{"compound": "NaLuP2S6", "space_group": "P-1", "system": "T = 300 K", "method": "r2SCAN", "lattice thermal conductivity (a) [W/(m K)]": 0.68, "lattice thermal conductivity (b) [W/(m K)]": 0.72, "lattice thermal conductivity (c) [W/(m K)]": 0.61}
{"compound": "ZrTiN2", "space_group": "R-3m", "method": "r2SCAN", "rms displacement at 298 K (Zr, c) [Å]": 0.056, "rms displacement at 298 K (Zr, perpendicular to c) [Å]": 0.052, "rms displacement at 298 K (Ti, c) [Å]": 0.060, "rms displacement at 298 K (Ti, perpendicular to c) [Å]": 0.065, "rms displacement at 298 K (N, c) [Å]": 0.060, "rms displacement at 298 K (N, perpendicular to c) [Å]": 0.061}
{"compound": "InGaF4", "space_group": "C2/c", "system": "conduction electrons", "method": "r2SCAN+SOC", "Seebeck coefficient at 300 K (doping 1e+18 per cm³) [μV/K]": -413, "Seebeck coefficient at 300 K (doping 1e+19 per cm³) [μV/K]": -222, "Seebeck coefficient at 300 K (doping 1e+20 per cm³) [μV/K]": -73, "Seebeck coefficient at 300 K (doping 1e+21 per cm³) [μV/K]": -51}
{"compound": "RhSnTe", "space_group": "P21/c", "method": "r2SCAN", "rms displacement along one axis at 298 K (Rh) [Å]": 0.067, "rms displacement along one axis at 298 K (Sn) [Å]": 0.077, "rms displacement along one axis at 298 K (Te) [Å]": 0.072}
{"compound": "SnTe", "space_group": "Pnma", "method": "r2SCAN and r2SCAN+rVV10", "electronic permittivity": 20.3, "ionic permittivity": 18.0, "refractive index": 4.50, "birefringence": 0.729, "reflectance below the gap": 0.405, "electronic polarisability [Å³ per formula unit]": 13.3, "experiment": "SnTe (Fm-3m): electronic permittivity = 45; SnTe (rock salt, Fm-3m): refractive index = 6.5 (300 K)"}
{"compound": "chalcopyrite AgInS2", "space_group": "I-42d", "system": "p-type carriers", "method": "HSE06+SOC", "highest power factor over relaxation time (300 K) [×10¹⁰ W/(m K² s)]": 12, "highest power factor over relaxation time (600 K) [×10¹⁰ W/(m K² s)]": 35, "highest power factor over relaxation time (900 K) [×10¹⁰ W/(m K² s)]": 55}
{"compound": "Mn3TiS6", "space_group": "R3", "system": "T = 600 K", "method": "r2SCAN", "frequency below which heat is carried (50%) [cm-1]": 58, "frequency below which heat is carried (90%) [cm-1]": 142}
{"compound": "LiGa(NH2)4", "space_group": "P21", "method": "r2SCAN", "powder d [pm/V]": 0.79, "largest d with pump and harmonic polarised alike [pm/V]": 1.38, "Miller ratio [pm/V]": 0.168}
{"compound": "BiRuS", "space_group": "P21/c", "method": "r2SCAN", "energy above hull [meV/atom]": 0.0, "cohesive energy [eV/atom]": 4.20, "density [g/cm³]": 9.61, "formation energy with spin-orbit coupling [eV/atom]": -0.328}
{"compound": "ZnGaAlO4", "space_group": "Imma", "method": "r2SCAN", "highest mode slope [cm-1/GPa]": 4.6, "highest mode Gruneisen parameter": 1.28, "least Gruneisen parameter of modes from 50 cm-1": 0.39, "bulk modulus [GPa]": 205}
{"compound": "RbY(SeO3)2", "space_group": "Pnma", "method": "r2SCAN", "static permittivity": 8.0}
{"compound": "Mg2ZnSe2S", "space_group": "Cmc21", "method": "r2SCAN", "highest mode slope [cm-1/GPa]": 10.5, "highest mode Gruneisen parameter": 1.79, "least Gruneisen parameter of modes from 50 cm-1": -1.3, "bulk modulus [GPa]": 58}
{"compound": "Ga3AlN4", "space_group": "P-43m", "method": "r2SCAN", "remark": "signs depend on the cell's orientation", "piezoelectric stress coefficient (e14) [C/m²]": 0.40}
{"compound": "GdGaGe2O7", "space_group": "P21/c", "method": "r2SCAN", "rms displacement along one axis at 298 K (Gd) [Å]": 0.068, "rms displacement along one axis at 298 K (Ga) [Å]": 0.067, "rms displacement along one axis at 298 K (Ge) [Å]": 0.064, "rms displacement along one axis at 298 K (O) [Å]": 0.088}
{"compound": "La3InO6", "space_group": "Cmc21", "system": "T = 600 K", "method": "r2SCAN", "frequency below which heat is carried (50%) [cm-1]": 47, "frequency below which heat is carried (90%) [cm-1]": 140}
{"compound": "WMo3Se2S6", "space_group": "P-6m2", "method": "r2SCAN+rVV10", "mean on site force constant (W) [N/m]": 429, "mean on site force constant (Mo) [N/m]": 401, "mean on site force constant (Se) [N/m]": 204, "mean on site force constant (S) [N/m]": 210}